Simulation summary

r²SCAN predicts that SrPbCdO2Br2 (Cm) has a cell volume per atom of 23.2 Å³/atom.